Calculated properties

Cu2ZnSiSe2S2 (C2, #5) / HSE06 / average volume per atom: 19.8 A^3/atom
ZnBeTe2 (I-42d, #122) / HSE06 / calculated VBM–CBM gap: 2.78 eV
LiSi2N3 (Cmc21) / an independent-particle absorption spectrum (r²SCAN, shifted to G0W0's gap) (remark: by direct transitions alone, 0.44 eV above the indirect gap) / threshold energy hν for an absorption coefficient of 1 per micron: 7.88 eV
Li2TiSiO5 (P4/nmm) / AMSET without the carriers' screening of phonons (r²SCAN's bands fitted to HSE06's, with spin-orbit coupling) / AMSET-calculated hole mobility μh at 300 K: 3 cm²/(V s) / peak thermoelectric power factor (PF) for holes calculated with AMSET at 300 K: 0.7 μW/(cm K²) / Seebeck coefficient calculated with AMSET at 300 K and a hole concentration of 10¹⁹ cm⁻³: 302 μV/K / ZT_max (p-type, T = 300 K, κph assumed): 0.02 / hole mobility μh at 300 K along the second-highest-mobility axis (AMSET): 3 cm²/(V s) / intrinsic hole–polar-phonon scattering rate at 300 K: 414.6 per ps